CuLaSi<sub>2</sub>Zn (I-4m2) / r2SCAN / average atomic basin volume of lanthanum from Bader analysis: 21.0 Å³ / average atomic basin volume of copper from Bader analysis: 14.8 Å³ / average atomic basin volume of zinc from Bader analysis: 14.4 Å³ / average atomic basin volume of silicon from Bader analysis: 19.1 Å³
K<sub>6</sub>O<sub>2</sub>S (C2/m) / r2SCAN+rVV10 shifted to the HSE06 gap / static refractive index n(0): 1.71 / high-frequency dielectric constant ε<sub>∞</sub>: 2.93 / real refractive index (589 nm): 1.93 / birefringence Δn at long wavelengths: 0.018 / birefringence Δn at 589 nm: 0.069 / direct-transition absorption onset at α = 1 × 10⁴ cm⁻¹: 1.98 eV
Ge<sub>2</sub>YZn (I4/mmm) / r2SCAN / bare Drude plasma energy: 4.56 eV / smallest principal Drude plasma energy ħω_p: 3.60 eV / lowest plasmon energy ħω_pl: 15.56 eV / plasmonic figure of merit −ε′/ε″ at 633 nm: 0.05 / solar-weighted absorptance of an optically thick sample: 41 % / visible transmittance T<sub>vis</sub> at a film thickness of 10 nm: 30 %
S<sub>2</sub>SnSr (Pmc2<sub>1</sub>) / r2SCAN+rVV10 / energy above the hull (EAH): 18 meV atom⁻¹ / cohesive energy per atom: 4.38 eV atom⁻¹ / ρ: 4.47 g cm⁻³ / formation energy with SOC: -1.490 eV atom⁻¹
Al<sub>8</sub>Cu<sub>4</sub>Tb (I4/mmm) / r2SCAN / E<sub>f</sub>: -0.3 eV atom⁻¹
C<sub>6</sub>H<sub>6</sub>S<sub>5</sub> (P2<sub>1</sub>/c) / r2SCAN+rVV10 shifted to the HSE06 gap / direct-transition absorption onset at α = 1 × 10⁴ cm⁻¹: 2.91 eV / calculated optical absorption onset relative to E<sub>g</sub>: 0.07 eV / direct-transition absorption onset at α = 10 × 10⁴ cm⁻¹: 2.99 eV / 589 nm absorption coefficient due to k-conserving transitions: 0.00 per μm / photovoltaic efficiency limit of a 0.5 μm film from direct optical transitions: 5.5 %
AuHfPdRh (Pmmm) / r2SCAN / density of states at the Fermi energy: 0.13 per eV per atom
RhRuScZr (P4mm) / r2SCAN / reflectance at a wavelength of 450 nm: 41 % / reflectance at a wavelength of 550 nm: 46 % / reflectance at a wavelength of 633 nm: 52 % / reflectance at a wavelength of 650 nm: 53 %
FeRb<sub>2</sub>Se<sub>2</sub> (Ibam) / r2SCAN+rVV10 shifted to the HSE06 gap / refractive index along the a axis at 589 nm: 2.01 / refractive index at 589 nm for light polarized along b: 2.01 / real part of the refractive index for E ∥ c at 589 nm: 2.61
CrLi<sub>4</sub>S<sub>8</sub>U<sub>3</sub> (C2/m) / r2SCAN / EFG tensor eigenvalue V<sub>zz</sub> for Cr: -3.09 ×10²¹ V/m² / η of the EFG at Cr: 0.01 / absolute value of eQV_zz/h at the chromium nucleus: 11.2 MHz / highest zero-field quadrupole resonance frequency of the Cr nuclei: 5.60 MHz
C<sub>14</sub>H<sub>18</sub>CuMo<sub>4</sub>N<sub>10</sub>O<sub>13</sub> (P-1) / r2SCAN+rVV10 / Weiss temperature: -0.20 K
BaAgBi (P63/mmc) / r2SCAN+rVV10 / mean net atomic charge of Ba from Bader analysis: 1.32 e / mean net atomic charge of Ag from Bader analysis: -0.36 e / mean net atomic charge of Bi from Bader analysis: -0.96 e
Y3InN (Pm-3m) / r2SCAN / ε<sub>1</sub> at 633 nm: 3.3 / optical dielectric constant (imaginary part, 633 nm): 25
B<sub>4</sub>Bi<sub>4</sub>O<sub>14</sub> (P-1) / r2SCAN / density-of-states mass of conduction electrons: 6.9 mₑ / conduction-band effective DOS at 300 K: 4.5e+20 cm^-3 / E(next same-spin CB) − E(lowest CB): 0.14 eV / opposite-spin CB edge relative to the overall CB minimum: 2.13 eV / effective mass (holes): 3.5 mₑ / hole DOS effective mass: 6.9 mₑ
FO<sub>3</sub>V<sub>2</sub> (C2) / r2SCAN+U / mean net atomic charge of V from Bader analysis: 2.12 e / mean net atomic charge of O from Bader analysis: -1.16 e / mean net atomic charge of F from Bader analysis: -0.77 e
Al<sub>7</sub>Sr (Fm-3m) / r2SCAN / Sr 4d partial density of states at the Fermi level per eV per Sr atom: 0.32 / Al 3p partial density of states at the Fermi level per eV per Al atom: 0.21